crystal	symmetry	functional	d$_{min}$(Ru–first shell) [Å]	maximum distance from Ru to its first-shell neighbors [Å]
Mo$_2$WRu$_3$Ni$_6$	C2/m	r2SCAN	2.558	2.623